SevenNet-0 (machine-learned potential) predicts that CNTaZr (R-3m, #166) has a polycrystalline shear modulus in the Voigt-Reuss-Hill approximation of 98.40 GPa, a Hill Young's modulus E_H of 263.5 GPa, an elastic stiffness c11 of 397.2 GPa, an elastic stiffness c12 of 199.0 GPa, an elastic stiffness c13 of 215.6 GPa and an elastic stiffness c33 of 400.0 GPa.

PBEsol predicts that MoO9Sr3Y2 (P-3m1, #164) (same cell size and shape as Ba3Y2MoO9) (remark: doubtful: two programs disagree under PBEsol) has a directional harmonic mean hole mass ⟨1/m_h*⟩⁻¹ of 1.364 m0.

rVV10 predicts that BSbTe (R-3m, #166) has an electronic DOS in a window of about ±0.2 eV centered on the Fermi energy of 0.489 states/eV per atom.

HISS predicts that Co6Cu2IrRu6 (Cm, #8) (remark: not the ground state) has a net magnetic moment μ of 1.47 μB per atom.

r²SCAN+rVV10 predicts that Fe6NiPd5 (Immm, #71) has a net magnetic moment μ of 1.75 μB per atom.

PBEsol predicts that hexagonal close-packed nickel has a volumetric mass density of 9.378 g/cm³, an average nearest-neighbor distance ⟨d_NN⟩ of 2.443 Å, an a-axis lattice constant of 2.443 Å, a c-axis lattice parameter of 4.020 Å and a mean bond length between the Ni site and its 12 nearest neighbours of 2.450 Å. When Ni (P63/mmc) is measured, a = 2.5, c = 4.09 Å (α, hcp). When Ni (fcc, Fm-3m) is measured, the density is 8.9 g/cm³ (298 K).

TPSSh predicts that InNaP (P-1, #2) has a calculated bandgap energy of 0.73 eV.

PET-OMat-S (machine-learned potential) gives GaHf2Ni4Zn (P312, #149) a compression modulus of 158 GPa.

PBEsol gives Al5FeV2 (P-4m2, #115) (remark: not the ground state) a net magnetic moment μ of 0.35 μB per atom.

HSE06 predicts that CdMnNbO6Zn (P1, #1) (in the ferromagnetic phase) has a highest spin magnetic moment among all atomic sites of 3.750 μ_B.

r²SCAN predicts that BeMgSe2 (I-42d, #122) has a conduction-band effective mass of 0.38 m0.

PBEsol+DMFT predicts that CrF6Mn (R-3, #148) has a largest persistent d-electron local moment in the paramagnet of 3.908 μ_B and an instantaneous d-shell moment (maximum over sites) of 3.948 μ_B.

LDA gives Mo2Se6Ti (P3m1, #156) (+1.8% shear, axes [1-100] and [11-20]) a calculated bandgap energy of 0.00 eV.

r²SCAN+D3(BJ) gives Ba2Ag2ZnO2S2 (I4/mmm) a directional harmonic mean hole mass ⟨1/m_h*⟩⁻¹ of 0.750 m0.

optPBE-vdW gives Co2FeSn (P4/mmm, #123) (+1.6% equibiaxial strain in (001), other strain components zero) an electronic DOS in a window of about ±0.2 eV centered on the Fermi energy of 0.693 states/eV per atom, an avg. Fermi velocity v_F of 2.928 10⁵ m/s, a degree of spin polarisation around E_F of -39.95 %, a highest spin magnetic moment among all atomic sites of 2.890 μ_B, a strain energy per atom of 5.928 meV atom⁻¹ and an average in-plane normal stress (+ tensile, − compressive) of 4.559 GPa.

r²SCAN predicts that GaNi2S3 (Cm, #8) (ordered variant in Cm) has an atomic volume of 16.4 Å3/atom.